First-principles data

crystal & case & theory & remark & log10 of the rate constant in s⁻¹ at 400 °C & log10 of the rate constant in s⁻¹ at 600 °C & log10 of the rate constant in s⁻¹ at 800 °C & log10 of the rate constant in s⁻¹ at 1000 °C \\
\hline
otherwise H-passivated Si(001)-2×1 surface with rebonded SB steps & reaction GeH3* + H* → GeH2* + H2(g) (elimination from an adsorbed fragment; the group's H leaves with the other site's H, and its Ge atom bonds to that site) at two neighbouring rebonded atoms at a step's foot (Si-GeH3 and Si-H), 4.73 nm² surface cell & transition-state theory on r2SCAN+rVV10 & not checked against measurements & -7.1 & -2.5 & 0.4 & 2.4 \\